DFT results

crystal & method & result & experiment \\
\hline
trigonal SiO$_{2}$ (10$\bar{1}$0) with a trirutile MgTa$_{2}$O$_{6}$ (101) overlayer & r²SCAN+rVV10 with HSE06 band edges & VBO (MgTa$_{2}$O$_{6}$ relative to SiO$_{2}$) 1.12 eV; CBO (MgTa$_{2}$O$_{6}$ relative to SiO$_{2}$) -2.30 eV & - \\
cubic GaAs (110) with an orthorhombic SnS (100) overlayer & r²SCAN+rVV10 with HSE06 band edges & VBO (SnS relative to GaAs) 0.166 eV; CBO (SnS relative to GaAs) 0.0888 eV & - \\
Fm-3m CdF2(111) on Fm-3m BaS(100) & r²SCAN+rVV10 with HSE06 band edges & VBO (CdF$_{2}$ relative to BaS) -3.14 eV; CBO (CdF$_{2}$ relative to BaS) -0.984 eV & - \\
Fm-3m SrO(100) on C2/m Al2O3(100) & r²SCAN+rVV10 with HSE06 band edges & VBO (SrO relative to Al$_{2}$O$_{3}$) 1.10 eV; CBO (SrO relative to Al$_{2}$O$_{3}$) -0.762 eV & - \\
tetragonal AgAlSe$_{2}$ (103) with a trigonal MgCl$_{2}$ (0001) overlayer & r²SCAN+rVV10 with HSE06 band edges & VBO (MgCl$_{2}$ relative to AgAlSe$_{2}$) -2.46 eV; CBO (MgCl$_{2}$ relative to AgAlSe$_{2}$) 2.23 eV & - \\
monoclinic HgCdO$_{2}$ (100) with a hexagonal CdS (11$\bar{2}$0) overlayer & r²SCAN+rVV10 with HSE06 band edges & VBO (CdS relative to HgCdO$_{2}$) 0.157 eV; CBO (CdS relative to HgCdO$_{2}$) 0.498 eV & - \\
monoclinic V$_{2}$O$_{5}$ (001) with a cubic HfO$_{2}$ (111) overlayer & r²SCAN+rVV10 with HSE06 band edges & VBO (HfO$_{2}$ relative to V$_{2}$O$_{5}$) 1.83 eV; CBO (HfO$_{2}$ relative to V$_{2}$O$_{5}$) 4.43 eV & - \\
orthorhombic CsS (010) with a cubic SrO (100) overlayer, fit 2 & r²SCAN+rVV10 with HSE06 band edges & VBO (SrO relative to CsS) -1.06 eV; CBO (SrO relative to CsS) 1.01 eV & - \\
orthorhombic LaGaO$_{3}$ (001) with a cubic KCl (110) overlayer & r²SCAN+rVV10 with HSE06 band edges & VBO (KCl relative to LaGaO$_{3}$) -0.836 eV; CBO (KCl relative to LaGaO$_{3}$) 0.254 eV & - \\
cubic CsPbF$_{3}$ (100) with a cubic SrTe (100) overlayer & r²SCAN+rVV10 with HSE06 band edges & VBO (SrTe relative to CsPbF$_{3}$) 1.80 eV; CBO (SrTe relative to CsPbF$_{3}$) 1.23 eV & - \\
cubic Si (110) with an orthorhombic YAlO$_{3}$ (001) overlayer & r²SCAN+rVV10 with HSE06 band edges & VBO (YAlO$_{3}$ relative to Si) -4.52 eV; CBO (YAlO$_{3}$ relative to Si) 1.72 eV & - \\
orthorhombic Al$_{2}$TiO$_{5}$ (010) with an orthorhombic Sr$_{2}$Nb$_{2}$O$_{7}$ (010) overlayer & r²SCAN+rVV10 with HSE06 band edges & VBO (Sr$_{2}$Nb$_{2}$O$_{7}$ relative to Al$_{2}$TiO$_{5}$) 0.540 eV; CBO (Sr$_{2}$Nb$_{2}$O$_{7}$ relative to Al$_{2}$TiO$_{5}$) -0.129 eV & - \\
cubic Cu$_{3}$NbSe$_{4}$ (110) with a half-Heusler LiZnP (110) overlayer & r²SCAN+rVV10 with HSE06 band edges & VBO (LiZnP relative to Cu$_{3}$NbSe$_{4}$) 0.676 eV; CBO (LiZnP relative to Cu$_{3}$NbSe$_{4}$) 0.379 eV & - \\
sodalite-type Ca$_{4}$Al$_{6}$O$_{13}$ (100) with a rock-salt MgO (100) overlayer, fit 2 & r²SCAN+rVV10 with HSE06 band edges & VBO (MgO relative to Ca$_{4}$Al$_{6}$O$_{13}$) 1.07 eV; CBO (MgO relative to Ca$_{4}$Al$_{6}$O$_{13}$) 2.17 eV & - \\
hexagonal MoTe$_{2}$ (0001) with a hexagonal CdS (10$\bar{1}$0) overlayer & r²SCAN+rVV10 with HSE06 band edges & VBO (CdS relative to MoTe$_{2}$) -1.16 eV; CBO (CdS relative to MoTe$_{2}$) -0.179 eV & the interface of MoTe2 with CdS (wurtzite): valence band offset = 0.9 eV (MoTe2's edge is the higher, textured CdS(0001) film on MoTe2(0001), photoemission) \\
α-CdP$_{2}$ (100) with a TiO$_{2}$ (101) (I4$_{1}$/amd) overlayer, fit 2 & r²SCAN+rVV10 with HSE06 band edges & VBO (TiO$_{2}$ relative to CdP$_{2}$) -3.03 eV; CBO (TiO$_{2}$ relative to CdP$_{2}$) -1.55 eV & - \\